Simulation summary

r²SCAN predicts that Y₂Cu₂Sn in #71 has a formation enthalpy of -0.47 eV per atom.